Crystal & Symmetry & Case & Functional & Remark & Result \\
\hline
Zn$_{2}$SSe & P3m1 & - & PBEsol & without LO-TO splitting & top optical phonon 303 cm⁻¹ \\
TlGaSb$_{2}$ & P-4m2 & - & revPBE & - & energy of formation -0.03 eV per atom \\
NdFeCuSi3 & P-6m2 & on the lattice of NdFeAuSi3 & PBE & doubtful: the average over energy may be far from the value at the Fermi level itself, and can even change the other way & density of states within about 0.2 eV of the Fermi level 1.333 states/eV per atom \\
NbTi$_{3}$O$_{8}$ & C2/m & +2.4% (100) biaxial strain & r2SCAN & - & volume 11.0 Å³ per atom \\
InAl2P3 & Pmm2 & -1.2% biaxial strain in the (010) plane & PW91 & - & calculated band gap 1.46 eV \\
Ru$_{2}$Ge$_{3}$ & P-3m1 & - & r2SCAN & - & density of states within about 0.2 eV of the Fermi level 0.489 states/eV per atom \\
ZrGeO$_{4}$ & Cmmm & - & PBEsol & - & hole mass (harmonic mean over directions) 1.681 m_e; shear modulus (Hill average) 107.0 GPa; Young's modulus (Hill average) 275.9 GPa; Poisson's ratio (Hill average) 0.289; longitudinal speed of sound in a polycrystal 7.977 km/s \\
Ag$_{3}$Co$_{3}$Sn$_{2}$ & R3m & - & SevenNet-l3i5 (machine-learned potential) & - & volume 15.9 Å³ per atom \\